Simulation summary

Q: What does DFT-r2SCAN give for Ti6AgBi2 in P-62m?
A: The mean Bader basin volume (Ti) is 13.9 Å³, the mean Bader basin volume (Ag) is 26.3 Å³ and the mean Bader basin volume (Bi) is 31.8 Å³.

Task: estimate the r²SCAN+U result for TlNiPtO4 in Imma.
Answer: volume 12.9 Å³/atom

Task: estimate the DFT-r2SCAN result for ZnCaGe₂ in P2₁/m.
Answer: field gradient Vzz (Ca) 0.87 ×10²¹ V/m², field gradient's asymmetry (Ca) 0.56, quadrupole coupling size (Ca) 0.860 MHz, highest NQR line (Ca) 0.178 MHz, field gradient Vzz (Zn) -3.39 ×10²¹ V/m² and field gradient's asymmetry (Zn) 0.64

Q: What does r²SCAN+U give for Np₂CaLiO₈ in Cm?
A: The nearest neighbours (Np–O) is 1.86 Å, the nearest neighbours (Li–O) is 2.15 Å and the nearest neighbours (Ca–O) is 2.27 Å.